Simulation summary

Formula; Functional; Remark; Shortest interfacial Ta–N bond, adsorbate Ta to surface N [Å]; Minimum Ta(ads)-Ta(surf) bond distance [Å]; Shortest interfacial N–Ta bond, adsorbate N to surface Ta [Å]; Ta–F bond length in the adsorbate [Å]; F–H bond length in the adsorbate [Å]; Ta–N bond length in the adsorbate [Å]
Ta(HF)(NH) adsorbed on (10-11)-oriented ε-TaN terminated by nitrogen atoms; rev-vdW-DF2; some starts fell apart, so it may be short-lived; 2.02; 2.66; 2.13; 2.63; 1.01; 2.03